Simulation summary

Formula; Symmetry; Case; Theory; Result
lithium manganese chloride Li₂MnCl₄; Fmmm, #69; Li_Mn× defect, periodic cell with 28 atoms; LDA; "calculated widest gap near the Fermi level 1.344 eV; calculated gap between filled and empty levels 0.000 eV"
HfO₂ (hafnium dioxide); -; (001)-oriented film, roughly 8 Å in thickness, outermost Hf sites occupied by Zr; RPBE; electron affinity 1.9 eV